Simulation summary

orthorhombic Ca6CoC2N7 (P21212) by DFT-r2SCAN => hydrostatic pressure coefficient of the energy gap -11.6 meV/GPa, calculated volume deformation potential of the band gap a_V 0.71 eV, calculated dE_g^dir/d ln V 0.71 eV, slope of ln(magnetic moment) vs. ln(volume) 0.02, hydrostatic bulk modulus 61.1 GPa
triclinic C4H8CoO7 (P-1) by r²SCAN+U+rVV10 => hydrostatic pressure coefficient of the energy gap -116 meV/GPa, calculated volume deformation potential of the band gap a_V 3.58 eV, calculated dE_g^dir/d ln V 3.55 eV, slope of ln(magnetic moment) vs. ln(volume) -0.01, hydrostatic bulk modulus 30.9 GPa